{"compound": "BiInO3", "space_group": "Pcca", "system": "p-type carriers", "method": "r²SCAN+SOC", "S (600 K, doping 1e+18 cm⁻³) [uV/K]": 780, "S (600 K, doping 1e+19 cm⁻³) [uV/K]": 581, "S (600 K, doping 1e+20 cm⁻³) [uV/K]": 384, "S (600 K, doping 1e+21 cm⁻³) [uV/K]": 189}
{"compound": "NaSbP2S6", "space_group": "P21", "system": "p-type carriers", "method": "r²SCAN+SOC", "S (600 K, doping 1e+18 cm⁻³) [uV/K]": 703, "S (600 K, doping 1e+19 cm⁻³) [uV/K]": 505, "S (600 K, doping 1e+20 cm⁻³) [uV/K]": 310, "S (600 K, doping 1e+21 cm⁻³) [uV/K]": 135}